| Formula | System | Functional | Remark | θ<sub>eq</sub>(200 °C, 10 Pa N<sub>2</sub>) [per nm²] | θ<sub>eq</sub>(300 °C, 10 Pa N<sub>2</sub>) [per nm²] | θ<sub>eq</sub>(400 °C, 10 Pa N<sub>2</sub>) [per nm²] |
|---|---|---|---|---|---|---|
| an adlayer of atomic N on Ir(100) | 1.19 nm² cell | harmonic free energies on rev-vdW-DF2 | rough, and ignores reactions | 0.0 | 0.0 | 0.0 |